Q: What does r2SCAN+rVV10 give for interstitial Cr in 2H-MoTe2 (P63/mmc)?
A: The Bader charge of the Cr atom (defect charge +2) is 0.95 e, the Bader charge of the Cr atom (defect charge +1) is 0.62 e and the Bader charge of the Cr atom (defect charge -1) is 0.60 e.